{"compound": "L12 titanium trialuminide", "method": "MACE-MPA-0 (machine-learned potential)", "ΔH_f [eV per atom]": -0.4, "experiment": "TiAl3 (I4/mmm): formation enthalpy -34 kcal/mol"}
{"compound": "EuMg2Sb2", "space_group": "P-3m1, no. 164", "method": "r²SCAN", "remark": "doubtful: it includes the strain energy of another functional's geometry", "ΔH_f [eV per atom]": -0.9}